4H-silicon carbide, Sn on the C site, 4H polytype, hexagonal (h) C site, charge +1, 1 unpaired electron, no free-carrier scattering, 1e20 defects/cm³ by HSE06 (partly with r²SCAN force constants) + T-matrix and Boltzmann transport (remark: the same calculation in r2SCAN missed its lab check on dopants that give free carriers; the defect's scattering is probably a little low; leaves out scattering by the defect's spin or reorientation; rough, as its electronic state depends on the k-points) → average phonon-defect scattering rate at 2 THz due to force-constant changes only 1.3 ns⁻¹, average phonon-defect scattering rate at 3 THz due to force-constant changes only 8.1 ns⁻¹, average phonon-defect scattering rate at 4 THz due to force-constant changes only 36 ns⁻¹, average phonon-defect scattering rate at 6 THz due to force-constant changes only 180 ns⁻¹, average phonon-defect scattering rate at 8 THz due to force-constant changes only 250 ns⁻¹, average phonon-defect scattering rate at 12 THz due to force-constant changes only 120 ns⁻¹